Compound; Space group; Method; Remark; Energy of mixing from InP and InAs in the F-43m structure [meV/atom]
In2AsP; P-4m2; DFT-LDA; doubtful: it includes the strain energy of another functional's geometry; 6.508
In4AsP3; P-43m; DFT-LDA; doubtful: it includes the strain energy of another functional's geometry; 4.357